{"formula": "AgCuTl2Cl6", "sg": "I4/mmm", "case": "neutral Tl-on-Cl antisite (site 1 of 2), 30-atom cell", "xc": "BLYP", "density of electronic states g(E) within roughly 0.4 eV on either side of the Fermi level [states/eV per atom]": 0.282}
{"formula": "RuAsO4", "sg": "I41md", "case": "S substituting for O (next to 2 As and 1 Ru), 1 in 16", "xc": "AM05", "density of electronic states g(E) within roughly 0.4 eV on either side of the Fermi level [states/eV per atom]": 0.398}
{"formula": "Ca2ScAg3", "sg": "P4/mmm", "case": "neutral silver monovacancy (V_Ag) (13-fold site), 24-atom cell", "xc": "r²SCAN+D3(BJ)", "density of electronic states g(E) within roughly 0.4 eV on either side of the Fermi level [states/eV per atom]": 0.731}
{"formula": "FePt2Ni", "sg": "P4/mmm", "xc": "r²SCAN", "density of electronic states g(E) within roughly 0.4 eV on either side of the Fermi level [states/eV per atom]": 0.633, "near-EF spin polarization [%]": -58.82, "largest on-site spin moment [μB]": 3.510}
{"formula": "Zr2CuTe4", "sg": "I41/amd", "xc": "HSEsol", "density of electronic states g(E) within roughly 0.4 eV on either side of the Fermi level [states/eV per atom]": 0.398}
{"formula": "CaAuGa6", "sg": "P4/mmm", "case": "cadmium atom occupying a gold lattice site (Cd_Au), 1 in 4", "xc": "LDA", "density of electronic states g(E) within roughly 0.4 eV on either side of the Fermi level [states/eV per atom]": 0.288}
{"formula": "MnFe4B2P", "sg": "Fmmm", "case": "rhenium atom occupying a manganese lattice site (Re_Mn), 1 in 4", "xc": "HISS", "density of electronic states g(E) within roughly 0.4 eV on either side of the Fermi level [states/eV per atom]": 0.266, "near-EF spin polarization [%]": -11.02, "M_tot per cell [μB]": 48.75, "largest on-site spin moment [μB]": 3.272}
{"formula": "CoAl5", "sg": "I4/mcm", "case": "neutral antisite cobalt on the aluminum sublattice (Co_Al) (9-fold site), 24-atom cell", "xc": "GGA-PBEsol", "density of electronic states g(E) within roughly 0.4 eV on either side of the Fermi level [states/eV per atom]": 0.427}
{"formula": "TmAuSn", "sg": "F-43m", "xc": "EV93", "density of electronic states g(E) within roughly 0.4 eV on either side of the Fermi level [states/eV per atom]": 1.990, "near-EF spin polarization [%]": -77.88, "largest on-site spin moment [μB]": 1.452}
{"formula": "Zr2Fe3Si", "sg": "P6_3/mmc", "case": "hafnium atom occupying a zirconium lattice site (Hf_Zr), 25% Hf", "xc": "HSE", "density of electronic states g(E) within roughly 0.4 eV on either side of the Fermi level [states/eV per atom]": 0.473, "near-EF spin polarization [%]": -22.86, "M_tot per cell [μB]": 10.96, "largest on-site spin moment [μB]": 2.908}
{"formula": "NbWMo2Se8", "sg": "Imm2", "case": "neutral selenium monovacancy (V_Se) (site 2 of 4), 24-atom cell", "xc": "GFN1-xTB (tight binding)", "remark": "doubtful: the cell's symmetry or starting geometry may have kept it from a lower structure", "density of electronic states g(E) within roughly 0.4 eV on either side of the Fermi level [states/eV per atom]": 0.472}
{"formula": "HfZr2Se2Te4", "sg": "P1", "xc": "HSE06+D3(BJ)", "density of electronic states g(E) within roughly 0.4 eV on either side of the Fermi level [states/eV per atom]": 0.121}
{"formula": "SrPt3Si2", "sg": "P6/mmm", "case": "indium atom occupying a silicon lattice site (In_Si), 1 in 12", "xc": "GGA-PBEsol", "density of electronic states g(E) within roughly 0.4 eV on either side of the Fermi level [states/eV per atom]": 0.474}
{"formula": "Zr5N5O2", "sg": "C2/m", "xc": "r²SCAN+SOC", "density of electronic states g(E) within roughly 0.4 eV on either side of the Fermi level [states/eV per atom]": 0.111}
{"formula": "YCu2O4", "sg": "I41/a", "case": "Zr substituting for Y, 1 in 4", "xc": "r²SCAN", "density of electronic states g(E) within roughly 0.4 eV on either side of the Fermi level [states/eV per atom]": 0.202, "near-EF spin polarization [%]": 85.92, "M_tot per cell [μB]": 5, "largest on-site spin moment [μB]": 0.526}
{"formula": "Y3Pd8Cu", "sg": "Cm", "xc": "r²SCAN+SOC", "density of electronic states g(E) within roughly 0.4 eV on either side of the Fermi level [states/eV per atom]": 0.492}
{"formula": "HfSc2Pt2Ag3", "sg": "Amm2", "xc": "r²SCAN-L", "density of electronic states g(E) within roughly 0.4 eV on either side of the Fermi level [states/eV per atom]": 0.581, "excess enthalpy over a mechanical mixture of P-62m Sc3Pt2Ag3 and P-62m Hf3Pt2Ag3 [meV atom⁻¹]": -4.461}
{"formula": "Zr2Ni2Ag", "sg": "P4/mbm", "case": "copper atom occupying a nickel lattice site (Cu_Ni), 1 in 12", "xc": "r²SCAN-L", "density of electronic states g(E) within roughly 0.4 eV on either side of the Fermi level [states/eV per atom]": 0.768}
{"formula": "PdPtCu2", "sg": "P4/mmm", "xc": "HSE", "remark": "doubtful: the average over energy may be far from the value at the Fermi level itself, and can even change the other way", "density of electronic states g(E) within roughly 0.4 eV on either side of the Fermi level [states/eV per atom]": 0.617}
{"formula": "PdNb2S6", "sg": "C2/m", "case": "N substituting for S (site 1 of 3), 1 in 18", "xc": "r²SCAN", "density of electronic states g(E) within roughly 0.4 eV on either side of the Fermi level [states/eV per atom]": 0.203}
{"formula": "1T-niobium diselenide", "sg": "P-3m1", "case": "strontium atom occupying a niobium lattice site (Sr_Nb), 1 in 9", "xc": "HSEsol", "density of electronic states g(E) within roughly 0.4 eV on either side of the Fermi level [states/eV per atom]": 0.377}
{"formula": "YSc2O4", "sg": "Cmcm", "case": "neutral O interstitial, 42-atom cell", "xc": "LDA", "density of electronic states g(E) within roughly 0.4 eV on either side of the Fermi level [states/eV per atom]": 0.140}
{"formula": "YMnNi4", "sg": "F-43m", "xc": "vdW-DF-cx", "density of electronic states g(E) within roughly 0.4 eV on either side of the Fermi level [states/eV per atom]": 0.865, "near-EF spin polarization [%]": -34.24, "largest on-site spin moment [μB]": 3.817}
{"formula": "Ni3Au4", "sg": "I4/mmm", "case": "gallium atom occupying a gold lattice site (Ga_Au) (13-fold site), 1 in 20", "xc": "r²SCAN", "density of electronic states g(E) within roughly 0.4 eV on either side of the Fermi level [states/eV per atom]": 0.879, "M_tot per cell [μB]": 4.728, "largest on-site spin moment [μB]": 0.685}